Computed values

At the r2SCAN level, Co substituting for Al at the Σ7 (321)[-111] symmetric tilt grain boundary in CsCl-type NiAl (Al substitutional site, 0.5 Å off the boundary plane, 1 solute/0.92 nm²) (remark: not checked against measurements) shows a segregation energy relative to a substitutional site in bulk NiAl (negative = favorable segregation) of -0.29 eV.